| compound | space group | theory | result |
|---|---|---|---|
| ScFe4Au | #216 | r2SCAN | ρ 9.150 g cm⁻³; average nearest-neighbor distance 2.600 angstrom; lattice parameter a 6.964 angstrom; mean Sc-site bond distance (CN = 16) 2.919 angstrom |
| CsNaSe | #187 | HSE06 | ρ 3.584 g cm⁻³; average nearest-neighbor distance 3.169 angstrom; lattice parameter a 4.895 angstrom; length of lattice vector c 5.244 angstrom; mean Se-site bond distance (CN = 3) 2.826 angstrom |
| Sc2RhSn | #123 | PBEsol | ρ 6.771 g cm⁻³; average nearest-neighbor distance 2.856 angstrom; lattice parameter a 3.186 angstrom; length of lattice vector c 7.527 angstrom; mean Rh-site bond distance (CN = 8) 2.768 angstrom |
| AlGaO2Cl2 | #25 | HSE06+D3 | ρ 3.520 g cm⁻³; average nearest-neighbor distance 2.035 angstrom; lattice parameter a 3.191 angstrom; unit cell dimension b 3.667 angstrom; length of lattice vector c 8.048 angstrom; mean Ga-site bond distance (CN = 6) 2.101 angstrom |
| Sb4S5Te | C2/m | r2SCAN | ρ 3.704 g cm⁻³; average nearest-neighbor distance 2.527 angstrom; lattice parameter a 21.11 angstrom; unit cell dimension b 4.003 angstrom; length of lattice vector c 8.321 angstrom; mean Sb-site bond distance (CN = 6) 2.921 angstrom |
| TiAlSi | #63 | r2SCAN | ρ 3.833 g cm⁻³; average nearest-neighbor distance 2.597 angstrom; lattice parameter a 3.729 angstrom; unit cell dimension b 13.14 angstrom; length of lattice vector c 3.641 angstrom; mean Al-site bond distance (CN = 12) 2.812 angstrom |
| Ca2Pt3Sb | #166 | r2SCAN | ρ 10.95 g cm⁻³; average nearest-neighbor distance 2.873 angstrom; lattice parameter a 5.630 angstrom; length of lattice vector c 13.05 angstrom; mean Pt-site bond distance (CN = 12) 3.003 angstrom |
| HfSiCSn | P3m1 | r2SCAN | ρ 7.463 g cm⁻³; average nearest-neighbor distance 2.131 angstrom; lattice parameter a 3.333 angstrom; length of lattice vector c 7.799 angstrom; mean Hf-site bond distance (CN = 4) 2.854 angstrom |
| MgGaAl | #107 | r2SCAN | ρ 3.707 g cm⁻³; average nearest-neighbor distance 2.846 angstrom; lattice parameter a 3.010 angstrom; length of lattice vector c 11.97 angstrom; mean Ga-site bond distance (CN = 12) 2.919 angstrom |
| Ti5Cu | Cmmm | r2SCAN | ρ 5.184 g cm⁻³; average nearest-neighbor distance 2.810 angstrom; lattice parameter a 4.024 angstrom; unit cell dimension b 11.96 angstrom; length of lattice vector c 4.030 angstrom; average first-shell bond length around the Ti site 2.955 angstrom |
| TiMo5 | #123 | r2SCAN | ρ 9.327 g cm⁻³; average nearest-neighbor distance 2.715 angstrom; lattice parameter a 3.146 angstrom; length of lattice vector c 9.493 angstrom; mean Ti-site bond distance (CN = 8) 2.755 angstrom |
| Te5Se3O18 | R3 | r2SCAN+D3(BJ) | ρ 5.503 g cm⁻³; average nearest-neighbor distance 1.839 angstrom; lattice parameter a 9.198 angstrom; length of lattice vector c 14.37 angstrom; average distance from Te to its 4 nearest neighbors 1.967 angstrom; average distance from Se to its 4 nearest neighbors 1.859 angstrom |